First-principles data

At the DFT-r2SCAN level, MgCu2-type Ni₂Sc(100) (NSP calculation) shows an E_vac − E_F of 3.69 eV.

According to DFT-r2SCAN, MnW₆Nb₂(112̄1) [P3̄m1] has an E_vac − E_F of 4.30 eV.

According to r²SCAN+rVV10, the (100) surface of Hg2PoTe [Cmmm] has an E_vac − E_F of 4.77 eV.

According to DFT-PBEsol, Ga₃Ru₄Cr(114) [I4/mmm] has an E_vac − E_F of 4.81 eV.